According to r2SCAN meta-GGA, CuGeO3 (space group P21/c) (at 300 K) has a median free path (heat carriers) of 49 nm, a median speed (heat carriers) of 3.1 km/s and a median lifetime (heat carriers) of 14 ps. At the r2SCAN+rVV10 level, Sr4OBr6 (space group P6_3mc) (calculated at 600 K) shows a median free path (heat carriers) of 7.5 nm, a median speed (heat carriers) of 1.7 km/s and a median lifetime (heat carriers) of 3.7 ps. At the r2SCAN meta-GGA level, delafossite-type NdCuO2 (calculated at 300 K) shows a median free path (heat carriers) of 30 nm, a median speed (heat carriers) of 2.7 km/s and a median lifetime (heat carriers) of 9.2 ps. According to r2SCAN+U, NiV2Te2O10 (space group P-1) (calculated at 600 K) has a median free path (heat carriers) of 8.8 nm, a median speed (heat carriers) of 2.8 km/s and a median lifetime (heat carriers) of 3.2 ps. At the r2SCAN+rVV10 level, NiMnFeS3 (space group P2_1/m) (calculated at 300 K) shows a median free path (heat carriers) of 40 nm, a median speed (heat carriers) of 2.3 km/s and a median lifetime (heat carriers) of 16 ps. According to r2SCAN meta-GGA, CaMg2Ti2O7 (space group Cmc2_1) (calculated at 300 K) has a median free path (heat carriers) of 22 nm, a median speed (heat carriers) of 4.2 km/s and a median lifetime (heat carriers) of 4.4 ps. According to r2SCAN+U, Ca2Fe2O7 (space group Imma) (calculated at 300 K) has a median free path (heat carriers) of 18 nm, a median speed (heat carriers) of 4.0 km/s and a median lifetime (heat carriers) of 3.1 ps. At the r2SCAN+U level, MnCO3 (space group P2/c) (calculated at 600 K) shows a median free path (heat carriers) of 5.0 nm, a median speed (heat carriers) of 3.1 km/s and a median lifetime (heat carriers) of 1.4 ps. According to r2SCAN+U, CaFeGaO4 (space group Cmcm) (calculated at 300 K) has a median free path (heat carriers) of 37 nm, a median speed (heat carriers) of 3.5 km/s and a median lifetime (heat carriers) of 9.6 ps. According to r2SCAN meta-GGA, YInO3 (space group P6_3cm) (calculated at 300 K) has a median free path (heat carriers) of 100 nm, a median speed (heat carriers) of 3.1 km/s and a median lifetime (heat carriers) of 25 ps. At the r2SCAN+rVV10 level, AgCrP2Se6 (space group C2) (calculated at 300 K) shows a median free path (heat carriers) of 50 nm, a median speed (heat carriers) of 2.0 km/s and a median lifetime (heat carriers) of 18 ps. At the r2SCAN meta-GGA level, CaIn2O4 (space group Fd-3m) (calculated at 600 K) shows a median free path (heat carriers) of 59 nm, a median speed (heat carriers) of 3.0 km/s and a median lifetime (heat carriers) of 16 ps. According to r2SCAN meta-GGA, sulvanite-type Cu3VSe4 (calculated at 300 K) has a median free path (heat carriers) of 110 nm, a median speed (heat carriers) of 1.8 km/s and a median lifetime (heat carriers) of 56 ps. According to r2SCAN meta-GGA, Ca2CuZn2As3 (space group P6_3/mmc) (calculated at 300 K) has a median free path (heat carriers) of 30 nm, a median speed (heat carriers) of 2.5 km/s and a median lifetime (heat carriers) of 12 ps. At the r2SCAN meta-GGA level, MgPtTeO6 (space group P-31c) (at 300 K) shows a median free path (heat carriers) of 56 nm, a median speed (heat carriers) of 3.0 km/s and a median lifetime (heat carriers) of 17 ps. According to r2SCAN+U, ScGeMoO6 (space group P4_2nm) (calculated at 300 K) has a median free path (heat carriers) of 43 nm, a median speed (heat carriers) of 4.1 km/s and a median lifetime (heat carriers) of 7.5 ps.